Computed values

| Compound | System | Theory | Remark | Ionization rate constant K$_{iz}$ for Maxwellian electrons at T$_e$ = 2 eV [m³/s] | Ionization rate constant K$_{iz}$ for Maxwellian electrons at T$_e$ = 3 eV [m³/s] | Ionization rate constant K$_{iz}$ for Maxwellian electrons at T$_e$ = 5 eV [m³/s] | Ionization rate constant K$_{iz}$ for Maxwellian electrons at T$_e$ = 10 eV [m³/s] |
|---|---|---|---|---|---|---|---|
| gaseous SbHCl | name: chlorohydridoantimony | binary-encounter-Bethe (BEB) theory on Hartree-Fock orbitals with an ωB97M-V threshold | not checked against measurements | 4e-16 | 2.8e-15 | 1.6e-14 | 7.1e-14 |
| gaseous AlClI | name: chloroiodoaluminium | binary-encounter-Bethe (BEB) theory on Hartree-Fock orbitals with an ωB97M-V threshold | not checked against measurements | 6e-16 | 4.1e-15 | 2.3e-14 | 1e-13 |